| compound | space group | case | theory | remark | result |
|---|---|---|---|---|---|
| tetragonal GaMgN | P4/nmm, #129 | (100) facet, 4.8 Å thick film | PBE | - | D(E) averaged from about 0.2 eV below to about 0.2 eV above E_F 0.137 states/eV per atom |
| hcp Sc | P63/mmc | (10-10) surface, 14.4 Å film | LDA | - | D(E) averaged from about 0.2 eV below to about 0.2 eV above E_F 2.034 states/eV per atom |
| tetragonal AlGaCo2 | P4/mmm, #123 | (110) facet, 10.1 Å thick film | PBE | - | D(E) averaged from about 0.2 eV below to about 0.2 eV above E_F 0.647 states/eV per atom |
| cubic thorium hexaboride (ThB6) | Pm-3m, #221 | - | r2SCAN | - | D(E) averaged from about 0.2 eV below to about 0.2 eV above E_F 0.217 states/eV per atom |
| orthorhombic PtZrSi2 | Pmc21, #26 | - | PBE | - | D(E) averaged from about 0.2 eV below to about 0.2 eV above E_F 0.502 states/eV per atom |
| tetragonal MnWAs | P4/nmm, #129 | (100) facet, 3.8 Å thick film | PBE | doubtful | D(E) averaged from about 0.2 eV below to about 0.2 eV above E_F 1.048 states/eV per atom |
| Pt2STe | R3m | sheet, 3 layers | PBE+D3(BJ) | - | D(E) averaged from about 0.2 eV below to about 0.2 eV above E_F 0.521 states/eV per atom |
| tetragonal AlPd5I2 | I4/mmm, #139 | two-dimensional crystal, 1-layer | PBE+D3(BJ) | doubtful | D(E) averaged from about 0.2 eV below to about 0.2 eV above E_F 0.455 states/eV per atom |
| VAl | P4/mmm | (110) surface, 3.8 Å film | PBE | - | D(E) averaged from about 0.2 eV below to about 0.2 eV above E_F 0.773 states/eV per atom |
| dhcp aluminium | P63/mmc, #194 | (0001) facet, 11.8 Å thick film | LDA | doubtful | D(E) averaged from about 0.2 eV below to about 0.2 eV above E_F 0.468 states/eV per atom |
| TiCrN2 | P4/mmm | (110) surface, 8.4 Å film | WC | - | D(E) averaged from about 0.2 eV below to about 0.2 eV above E_F 0.411 states/eV per atom; near-E_F spin polarization 23.15 %; largest atomic spin magnetic moment 2.532 μB |
| orthorhombic Au2Ag | Immm, #71 | (010) facet, 4.1 Å thick film | WC | - | D(E) averaged from about 0.2 eV below to about 0.2 eV above E_F 0.310 states/eV per atom |
| hexagonal MoHfN2 | P-6m2, #187 | (11-20) facet, 8.9 Å thick film | BLYP | - | D(E) averaged from about 0.2 eV below to about 0.2 eV above E_F 0.635 states/eV per atom |
| rock-salt zirconium(III) nitride | - | - | PBEsol | - | D(E) averaged from about 0.2 eV below to about 0.2 eV above E_F 0.320 states/eV per atom; Fermi-surface average of v_F 10.51 10⁵ m/s |
| orthorhombic NiFeB2 | Amm2, #38 | (010) facet, 8.4 Å thick film | LDA | - | D(E) averaged from about 0.2 eV below to about 0.2 eV above E_F 0.601 states/eV per atom; near-E_F spin polarization -20.80 %; largest atomic spin magnetic moment 1.415 μB |
| Ni2Al3 | - | slab model of the (0001) surface, about 10 Å thick, with platinum in place of the outermost aluminum | PBE | - | D(E) averaged from about 0.2 eV below to about 0.2 eV above E_F 0.523 states/eV per atom |